Computed values

Task: estimate the PET-OMat-S (machine-learned potential) result for a neutral aluminum antisite on the gallium site in rhombohedral AlGaO₃ (R3c) (vs. pure elements, 40 atoms/cell).
Answer: ΔEf -2.95 eV

Q: What does r²SCAN give for a neutral C interstitial in Hf2NbCN2 (P3m1) (24-atom cell, from the pure elements)?
A: The ΔEf is 4.02 eV.

Q: What does rev-vdW-DF2 give for a neutral Se vacancy (site 5 of 5) in W3MoS3Se5 (P3m1) (36-atom cell, from the pure elements) (remark: doubtful: it includes the strain energy of another functional's geometry)?
A: The ΔEf is 2.69 eV.

Task: estimate the PBEsol result for a neutral missing nitrogen atom (site 1 of 3) in monoclinic AlIn₃N₃P (Pm) (vs. pure elements, 32 atoms/cell).
Answer: ΔEf 1.81 eV

Q: What does PBE+D3(BJ) give for a neutral missing sulfur atom (next to 3 Mo) in hexagonal ordered W₀.₅Mo₀.₅S₂ (P6̄m2) ((0001) biaxial strain ε = +2.25%, 24-atom cell, relative to the pure elements)?
A: The ΔEf is 3.57 eV.

Q: What does PBEsol give for a neutral missing hafnium atom (next to 6 C) in monoclinic C₂Hf₅N₃ (C2/m) (vs. pure elements, 30 atoms/cell)?
A: The ΔEf is 8.14 eV.

Q: What does PBEsol give for a neutral missing nitrogen atom (next to 6 Hf) in trigonal ordered Hf₀.₅Zr₀.₅N (P3̄m1) (vs. pure elements, 32 atoms/cell)?
A: The ΔEf is 3.79 eV.

Q: What does PBE give for a neutral Ge-on-Si antisite in SnGeSiN4 (P21/m) (28-atom cell, from the pure elements)?
A: The ΔEf is 2.31 eV.